First-principles data

vdW-DF-cx run on Ta3NbPt5 (Imm2) (remark: doubtful: it includes the strain energy of another functional's geometry) finished: energy relative to the composition-weighted average of Ta₄Pt₅ and Nb₄Pt₅ in their I4/mmm forms = -1.327 meV atom⁻¹